Simulation summary

compound & system & method & remark & core-level Mo 3d5/2 binding energy (from the Fermi level, calibrated to one measured line) [eV] & core-level Mo 3d5/2 binding-energy shift (relative to the substrate's own line) [eV] \\
\hline
pristine molybdenum (110) substrate & surface Mo atom (bonded to 10 Mo, and to N of the adsorbate; 0.1 Å above the adsorbate-free surface's top heavy atom; one of 3 alike) beside the adsorbed product of the step NMe2* → NMe* + CH3* (earlier: NMe2 is adsorbed alone), surface coverage 0.89 nm⁻² & PBEsol ΔSCF on r²SCAN+rVV10 geometries & its lab check passed, but had no case like this; the product may have lower forms & 227.84 & -0.06 \\